First-principles data

## Hf2GeSiO8 (I-4), Nb substituting for Hf (site 1 of 2), 1 in 4
revPBE results
largest spin moment on one atom: 0.796 μB